Simulation summary

compound, space group, system, functional, result
tetragonal Zn₃MnS₄, "I4̄2m, No. 121", -, DFT (r2SCAN), volume 20 Å³ per atom
cubic BaSrMo₂O₆(110) slab, "Fm3̄m, No. 225", -, DFT (r2SCAN), work function 3.7 eV
triclinic Hf₇TiO₁₆(101̄) slab, "P1, No. 1", -, DFT (r2SCAN), surface energy 1.4 J/m²
KBi2CuS4, Cmc21, -, DFT (r2SCAN), formation energy -0.6 eV per atom
SrZrN2, R-3m, -, DFT (r2SCAN), formation energy -1.6 eV per atom
cubic IrSbTe(201) slab, "P2₁3, No. 198", -, DFT (r2SCAN), surface energy 1.3 J/m²
cubic MnCo₃, "Fm3̄m, No. 225", -, DFT (r2SCAN), bulk modulus 186 GPa
cementite (iron carbide), "Pnma, No. 62", (021)-oriented surface, DFT (r2SCAN), work function 4.5 eV
CaVTeO6, P-31c, "u: 8.8, double counting: following, bands: r2scan, kelvin: 600", "r²SCAN+DMFT at 600 K with U = 8.8 eV, paramagnetic", paramagnet's largest lasting local moment along one axis by DMFT 0.97 μB; largest instantaneous local moment along one axis by DMFT 1.49 μB
La2Rh2Sn, C2/c, (101) surface, DFT (r2SCAN), surface energy 0.9 J/m²
rhombohedral Fe₃Se₈, "R3̄, No. 148", -, r²SCAN+rVV10, formation energy -0.2 eV per atom
Sc4PdZn3, P4/mmm, -, DFT (r2SCAN), net magnetic moment 0.0 μB per atom
triclinic Mn₃(SeO₃)₄, "P1̄, No. 2", transition: Curie, HSE06 fit to orders, Curie-Weiss temperature by the fit to orders in HSE06 12 K
HfVMo, Imma, (110) surface, DFT (r2SCAN), work function 3.7 eV
trigonal Al₄V₂O₉, "P3̄c1, No. 165", -, r²SCAN+U, volume 9 Å³ per atom
trigonal LaCrTeO₆(101̄0) slab, "P3̄1c, No. 163", -, DFT (r2SCAN), surface energy 1.3 J/m²
trigonal TiNb₂C₃, "P3̄m1, No. 164", -, DFT (r2SCAN), shear modulus 211 GPa; Young's modulus 512 GPa
LaFe3(BO3)4, R32, -, derived from the RPA on the spins' coupling (on r²SCAN+U's orbitals), lead of the best antiparallel order over parallel spins by the RPA 13 meV per magnetic atom
rhombohedral tellurium disulfide, "R3̄m, No. 166", -, diffusion Monte Carlo on cohesion (with LDA's fixed nodes), cohesive energy by diffusion Monte Carlo 2.48 eV per atom
Ca4Al6O12S, I-43m, -, DFT (r2SCAN), formation energy -3.2 eV per atom
monoclinic Ti₂VO₄, "Cc, No. 9", -, hybrid DFT (HSE06), net magnetic moment 0.0 μB per atom
Y2PS, R-3m, -, DFT (r2SCAN), density 4.53 g/cm³; energy above competing phases -5 meV/atom; cohesive energy 5.79 eV/atom; states at Fermi level 0.31 per eV per atom
Tl-1212 TlSr₂YCu₂O₇, -, -, DFT (r2SCAN), net magnetic moment 0.0 μB per atom
rhombohedral Li₈MnO₆, "R3̄, No. 148", -, DFT (HSE06), band gap of the HSE06 run from which G0W0 starts 3.87 eV
Cs3Au3As2, R-3m, -, DFT (r2SCAN), density 6.99 g/cm³; energy above competing phases -57 meV/atom; cohesive energy 2.87 eV/atom
CoSn-type iron monostannide, -, -, DFT (r2SCAN), shear modulus 52 GPa; Young's modulus 133 GPa
Mn2AlSi, I4/mmm, (100) surface, DFT (r2SCAN), work function 4.5 eV
monoclinic CoTi₂S₄, "C2/m, No. 12", -, "PBEsol+DMFT at 600 K with a fixed double counting, paramagnetic", paramagnet's gap by DMFT 0.0 eV; largest instantaneous local moment along one axis by DMFT 1.77 μB; lasting local moment by DMFT 1.40 μB
monoclinic SrLaMnSbO₆, "Pc, No. 7", -, hybrid DFT (HSE06), computed band gap 3.5 eV
orthorhombic BaMg₅Hg₂, "Immm, No. 71", -, DFT (r2SCAN), density 5.22 g/cm³; energy above competing phases -1 meV/atom; cohesive energy 1.72 eV/atom; states at Fermi level 0.48 per eV per atom
orthorhombic TaMn₂B₄(001) slab, "Immm, No. 71", -, DFT (r2SCAN), work function 3.4 eV
orthorhombic Pd₂S₃, "Pmmn, No. 59", -, r²SCAN+rVV10, net magnetic moment 0.0 μB per atom